Simulation summary

When Sr2ScPt4Zn3 in P-4m2 is calculated with DFT (r2SCAN), the states at the Fermi level is 0.51 per eV per atom. When gadolinium oxyselenide in No. 164 is calculated with DFT (r2SCAN), the electrons per atom (filled shells, Se 4p) is 4.7 and the band centre from the valence band top (filled shells, Se 4p) is -1.69 eV. When NbMn2Pd8 intermetallic in No. 12 is calculated with DFT (r2SCAN), the volume is 15 Å³ per atom. We ran DFT (r2SCAN) on Y3Au2In4 intermetallic in No. 12 and found that its interband ε2 (3 eV) is 14 and its interband ε2 (5 eV) is 7.6.